{"compound": "CsAlSi", "space_group": "P6_3/mmc, hexagonal", "method": "r²SCAN+rVV10", "principal component of the electric field gradient at the aluminum nucleus [10²¹ V/m²]": 5.12, "ηQ(Al)": 0.00, "max. ν_NQR(²⁷Al) [MHz]": 5.44, "²⁷Al QCC [MHz]": 18.15}
{"compound": "LuAl", "space_group": "Cmcm, orthorhombic", "system": "element: Al", "method": "r²SCAN+rVV10", "principal component of the electric field gradient at the aluminum nucleus [10²¹ V/m²]": 2.08, "ηQ(Al)": 0.18, "²⁷Al QCC [MHz]": 7.38, "max. ν_NQR(²⁷Al) [MHz]": 2.20}
{"compound": "LaZnAl", "space_group": "Imma, orthorhombic", "method": "r²SCAN+rVV10", "principal component of the electric field gradient at the aluminum nucleus [10²¹ V/m²]": 2.01, "ηQ(Al)": 0.22, "max. ν_NQR(²⁷Al) [MHz]": 2.11}